Calculated properties

| formula | space group | method | remark | result |
|---|---|---|---|---|
| Rh4AlGe3 | R3 | DFT (r2SCAN) | - | mass density 9.66 g/cm3; formation energy ΔE_cp relative to the most competing phases 84 meV/atom; cohesive energy per atom 5.25 eV/atom; density of states at the Fermi level 0.63 per eV per atom |
| corundum-type Mg4Nb2O9 | - | DFT (r2SCAN) | without LO-TO splitting | ω_max(Γ) 807 cm⁻¹ |
| CsNd2Ag3Te5(010) slab | Cmcm, No. 63 | r2SCAN+rVV10 | about 0.4 eV more on a face of like energy; 4f levels left out | semilocal EA 3.00 eV; VBM depth below vacuum (semi-local functional) 4.18 eV |
| Sc7Pd2Te2 | Imm2, No. 44 | DFT (r2SCAN) | the magnetic order is undecided | magnetic moment 0.06 μB/atom |
| InGeTe | R-3m, No. 166 | DFT (r2SCAN) | - | K_0 21 GPa |
| Sc5Ge4 | Pnma, No. 62 | DFT (PBEsol) | - | V/N 19.1 A^3/atom |
| CaLaMgTaO6 | P21 | hybrid DFT (HSE06) | - | calculated band gap 6.03 eV |
| MnZn2 | I4_1/amd, No. 141 | DFT (r2SCAN) | - | magnetic moment 0.00 μB/atom |